ωB97X-D3(BJ) run on gaseous PdCl2(tmeda)⁺, doublet, cation of: dichloro(tetramethylethylenediamine)palladium finished: Hirshfeld charge q(Pd) = 0.63 e, q_Hirshfeld per Cl atom = -0.12 e, Hirshfeld charge on the tetramethylethylenediamine ligand = 0.60 e, integrated spin density on the Pd atom (Hirshfeld partitioning) = 0.00, Hirshfeld atomic spin population of each Cl = 0.49, Hirshfeld spin population on the tetramethylethylenediamine ligand = 0.03